DFT results

* BaSrMgP2 (Cmc21): DFT-HSE06 calculated energy band gap 1.80 eV